Computed values

compound	space group	system	theory	remark	result
TaPd3	P6_3/mmc	(0001) surface, slab thickness = 11.5 Å	EAM (force field)	-	surface energy 1.34 J/m2
W2Cr	-	film with its surfaces parallel to the (101) planes, thickness ≈ 12 Å, indexed as {310} in the underlying cubic cell, Mo substituted for the outermost W	rMS-RPBEl	-	work function 3.32 eV
Hf3ZrPd2	P4mm	(110) surface, slab thickness = 6.9 Å	SCAN+rVV10	-	density of states within about 0.2 eV of the Fermi level 1.012 states/eV per atom
BaAu2AlSn	P4/nmm	neutral Sn-site vacancy, 30 atoms per supercell	r²SCAN+D3(BJ)-ATM	-	density of states within about 0.4 eV of the Fermi level 0.445 states/eV per atom
Pd6AgZn2	Fmmm	(001) surface, slab thickness = 12.0 Å	DFT-PBEsol	-	work function 5.04 eV
Ga2Al3AsSb4	Cm	-	PET-OMat-S (machine-learned potential)	-	lowest optical phonon at the zone centre (negative if imaginary) 48.61 cm⁻¹
HfIn2	I4_1/amd	-	WC	doubtful: it includes the strain energy of another functional's geometry	formation energy -0.17 eV/atom
Mg3Cd3S4Te2	P3m1	I-on-Te substitution (next to 1 Cd and 3 Mg), site fraction 1/8	AK13	doubtful: the moment doesn't fit the electron count, so bands are partly filled on this k-mesh	theoretical widest gap near the Fermi level 1.192 eV; theoretical gap between filled and empty levels 0.000 eV
ScPt2Zn	I-4m2	(100) surface, 5.7 Å film	DFT (LDA)	-	density of states within about 0.2 eV of the Fermi level 0.701 states/eV per atom
Ag2H2F5	Immm	(100) surface, slab thickness = 3.5 Å	DFT-HSE06	-	work function 8.47 eV
Ce4Cu4O4Te3S	I4mm	-	SevenNet-0 (machine-learned potential)	-	volume 18.7 Å³/atom
Sr3CaZn2	P4mm	-	DFT-HSE06	-	density of states within about 0.2 eV of the Fermi level 0.660 states/eV per atom